DFT results

crystal, system, functional, remark, result
non-crystalline InGaZnO4 carrying 6.9 OH per nm² of surface, "Zn atom (bonded to 2 O of the surface) of the adsorbed product of the step O-H* + O-ZnEt* → (O)2Zn* + C2H6 (earlier: ZnEt2 binds at O-H and loses Et as C2H6), 0.86 nm⁻² coverage", r2SCAN on r2SCAN+rVV10 geometries, "one small patch, and a learned potential made the glass; the surface is metastable, as it has a lower form; the product may have lower forms", "ground-state Bader charge of Zn 1.18 e; Bader atomic charge q(Zn) in the core-hole final state, hole charge counted 1.73 e; increase in the adsorbate's Bader electron population with the core hole (an overestimate of the charge transfer) 0.45"
wurtzite zinc oxide, "point defect P_O, charge state -1", r2SCAN, -, average net Bader charge of 4 zinc atoms at a distance of 2.2 Å from the defect centre 1.05 e; q_Bader(Zn) for one atom 3.1 Å from the defect center 1.28 e; average net Bader charge of 3 oxygen atoms at a distance of 3.3 Å from the defect centre -1.28 e; average net Bader charge of 7 oxygen atoms at a distance of 3.4 Å from the defect centre -1.27 e